Computed values

Task: estimate the DFT (r2SCAN) result for Br hopping between interstitial positions in beta-Si3N4 (path: the lowest for long-range travel along one line, charge +1) (remark: not checked against measurements).
Answer: migration barrier at a hydrostatic volume change of -1.5% 0.302 eV, migration barrier at a hydrostatic volume change of +1.5% 0.360 eV, migration barrier at -2% biaxial strain in the (001) plane 0.262 eV, migration barrier at +2% biaxial strain in the (001) plane 0.394 eV, migration barrier at -1% strain under uniaxial stress along [100] in the most favourable orientation 0.274 eV and migration barrier at +1% strain under uniaxial stress along [100] in the most favourable orientation 0.290 eV

Q: What does r²SCAN+rVV10 give for wurtzite AlN with Zn on 8.33% of the cation sites and Si on 8.33% of the cation sites ((0001) film at -3% biaxial strain, one quasi-random Al40Zn4Si4N48 cell, lowest unconstrained path found for polarization reversal in 48 formula units) (remark: not checked against measurements)?
A: The switching barrier is 97.5 meV per formula unit.